| Formula | Symmetry | Case | Theory | Result |
|---|---|---|---|---|
| TiSi2 | Cmcm | In migration by the interstitial mechanism, axes a < c < b | DFT-r2SCAN | magnetic moment of In (at the transition state) 0 μB; relaxation volume (at the transition state) 34.7 Å³; shortest In-Ti distance (at the transition state) 2.59 Å; shortest In-Si distance (at the transition state) 2.62 Å |
| TaSi₂ | P6₂22 | one added atom of indium, occupying a Si site after displacing its Si atom | DFT-r2SCAN | magnetic moment of In 0 μB; relaxation volume 27.1 Å³; shortest In-Si distance 2.64 Å; shortest In-Ta distance 2.72 Å |